Compound & Symmetry & Case & Functional & Remark & Result \\
\hline
monoclinic Zn$_{2}$Au$_{5}$ & C2/c & (001) facet, 11.0 Å film & GAM & doubtful: it includes the strain energy of another functional's geometry & surface energy per unit area 0.9 J/m2 \\
Hf2NiC & Cmcm & (110) surface, 9.8 Å film & PET-OMat-S (machine-learned potential) & - & surface energy per unit area 2.3 J/m2 \\
In6SeS & P2/m & - & DFT-r2SCAN & - & atomic volume 26 Å³/atom \\
tetragonal NiPtCo$_{4}$Fe$_{4}$ & P4mm & - & PBEsol+DMFT & - & largest local d moment surviving at long times in the paramagnet 2.505 μ_B; largest instantaneous d-shell magnetic moment 2.735 μ_B \\
CoIr & - & film, in (010) orientation,, about 8 Å thick ({0001} on the underlying hexagonal axes), with Pt for the outermost Co & DFT-r2SCAN & - & net spin moment 0.7 Bohr magnetons per atom \\
SrPt2Zn4 & P42/mnm & - & DFT-HSE06 & - & electronic density of states near the Fermi level (within about 0.4 eV) 0.234 states/eV per atom \\
orthorhombic Pt$_{3}$Cs$_{2}$Se$_{4}$ & Fmmm & - & r²SCAN+D3(BJ) & - & calculated maximum bandgap in the neighbourhood of the Fermi energy 1.476 eV; calculated electronic gap between occupied and empty levels 1.476 eV \\
trigonal dihafnium sulfide & P$\bar{3}$m1 & (11$\bar{2}$0) facet, 6.8 Å film & DFT-r2SCAN & - & electronic density of states near the Fermi level (within about 0.2 eV) 0.596 states/eV per atom \\